Simulation summary

[B3LYP-D4/C-PCM] first transition state in the aqueous oxidation of the Si-H bond of SiH3-H by H2O2 with NH3, 3 further explicit waters, etchant at 1 mol/L, its parts already together, multistep oxidation; at this point: Si-O forms: silicon–hydrogen separation along the bond to the leaving group = 1.485 Å, absolute value of the imaginary frequency = 62 cm-1, Si···O distance for the bond being formed = 2.341 Å, angle θ between the incipient bond and the bond to the leaving group (LG) = 76 deg
[ωB97X-D3(BJ)] transition state for gas-phase oxidative addition of SiH4 to Ir(CH2CHCH2)(CO)2 to give IrH(CH2CHCH2)(SiH3)(CO)2, S = 0 pathway: d(Si–H) of the breaking bond = 1.49 Å, Mayer bond index of the breaking Si···H bond = 0.88, incipient Ir–Si bond distance = 3.20 Å, Mayer bond order (MBO) of the Ir–Si bond being formed = 0.13, incipient Ir–H bond distance = 2.40 Å, Mayer bond order (MBO) of the Ir–H bond being formed = 0.06
[B3LYP-D4/C-PCM] first transition state in the aqueous oxidation of the Si-H bond of SiH(GeH3)(OH)-H (a cluster model of SiGe) by HO2⁻, 3 further explicit waters, etchant at 1 mol/L, multistep oxidation; at this point: Si-O forms: silicon–hydrogen separation along the bond to the leaving group = 1.505 Å, absolute value of the imaginary frequency = 83 cm-1, Si···O distance for the bond being formed = 2.409 Å, angle θ between the incipient bond and the bond to the leaving group (LG) = 176 deg
[B3LYP-D4/C-PCM] first transition state in the aqueous cleavage of the Si-H bond of SiH2(GeH3)-H (a cluster model of SiGe) by HF2⁻ with NH4⁺, 3 further explicit waters, etchant at 1 mol/L, its parts already together, associative path; at this point: Si-F forms and 2 H transfers: silicon–hydrogen separation along the bond to the leaving group = 1.481 Å, absolute value of the imaginary frequency = 157 cm-1, Si···F distance for the bond being formed = 2.165 Å, angle θ between the incipient bond and the bond to the leaving group (LG) = 81 deg